Computed values

Crystal  Space group  Case  Theory  Remark  Final-state energy for H2 dissociation onto adjacent sites (r2SCAN) [eV]
Ca3InAs3  Pnma  (100) slab  r2SCAN  on (100), nearest to As and Ca  0.62
Co2IrP3I5F9  C2  (001) slab  r2SCAN  on (001), next to I and Ir  0.43
Ti2GeSe  Pmma  (001) slab  r2SCAN  on the Ge side of (001), next to Ge and Ti  -0.45
Sr4WO7  P21  (001) slab  r2SCAN  on (001), next to O and Sr  -0.88
Ni2SbAs  Pmmn  (001) surface  r2SCAN  on (001), next to Ni and Sb  0.35
TiSi2  I41/amd  (116) surface  r2SCAN  on (116), next to Si and Ti  -0.63
Sr3Si2C12  P-6m2  (0001) surface  r2SCAN  on the Sr side of (0001), next to Sr  -1.66
ZrSn2  Fddd  (311) surface  r2SCAN  on (311), next to Sn and Zr  -0.02